[r2SCAN meta-GGA] HfSnK2Se4 (space group P2/m), Sb_Sn, 1/4 substitution: cell parameter a = 7.320 angstrom, lattice parameter b = 4.059 angstrom, c lattice constant = 7.854 angstrom, mean dopant-site bond length (CN = 6) = 2.868 angstrom, per-atom volume change ΔV/V_0 = -0.831 %